DFT results

Al2B6N5P3 in P3m1 (-1% uniaxial strain along [1-100]) was studied in PBEsol, where its mean atomic volume equals 9.2 Å3/atom.